Calculated properties

At the r²SCAN+rVV10 level, the band of the bend of SiH bonded to three Si (4 modes per cell) at the reacting site after the step SiH3Cl(g) → SiH3* + Cl* (at two bonded surface atoms (bare Si and bare Si)) on otherwise H-covered Si(110) (1.3 nm² cell) (remark: the product may have lower forms) shows a harmonic vibrational frequency of the band's lowest mode of 599 cm-1 and a highest harmonic normal-mode frequency within the band of 660 cm-1.
According to r²SCAN+rVV10, the band of the skeletal bend at N bonded to two C and Hf (mixed with the skeletal bend at Hf bonded to three N and O; 3 modes per cell) at the reacting site after the step Hf(NEtMe)4 → Hf(NEtMe)3* + NEtMe* on bare α-quartz SiO2(0001), closed by siloxane bridges (cell area 1.4 nm²) (remark: such values missed their lab check in r2SCAN+rVV10; the product may have lower forms) has a harmonic vibrational frequency of the band's lowest mode of 401 cm-1 and a highest harmonic normal-mode frequency within the band of 416 cm-1.
According to r²SCAN+rVV10, the band of the bend of NH bonded to two Si (2 modes per cell) at the reacting site before the step N-H* + Si(nPr)Cl3 → N-Si(nPr)Cl2* + HCl on β-Si3N4(0001) with 6.0 NH2 and 6.0 NH per nm² (1.5 nm² cell) (remark: such values missed their lab check in r2SCAN+rVV10) has a harmonic vibrational frequency of the band's lowest mode of 1207 cm-1, a highest harmonic normal-mode frequency within the band of 1221 cm-1, a harmonic IR band position for out-of-plane polarization of 1221 cm-1 and a harmonic wavenumber for an electric field parallel to the surface of 1210 cm-1.
At the r²SCAN+rVV10 level, the band of the rock of CH3 bonded to N (the 2nd highest in wavenumber of 3 such; 3 modes per cell) at the reacting site after the step Ge-H* + Hf(NMe2)4 → Ge-Hf(NMe2)3* + HNMe2 on H–Ge(100)(2×1) with one Ge–H bond per dimer atom (cell area 1.3 nm²) (remark: the product may have lower forms) shows a harmonic vibrational frequency of the band's lowest mode of 1145 cm-1 and a highest harmonic normal-mode frequency within the band of 1150 cm-1.
At the r²SCAN+rVV10 level, the band of the rock of CH3 bonded to N (the 3rd highest in wavenumber of 3 such; 2 modes per cell) at the reacting site after the step O-H* + SiMe2(NMe2)2 → O-SiMe2(NMe2)* + HNMe2 on hydroxylated (-111) surface of monoclinic HfO2 with 2.3 terminal OH/nm² and 2.3 bridging OH/nm² (cell area 1.3 nm²) (remark: such values missed their lab check in r2SCAN+rVV10; the product may have lower forms) shows a harmonic vibrational frequency of the band's lowest mode of 1115 cm-1 and a highest harmonic normal-mode frequency within the band of 1122 cm-1.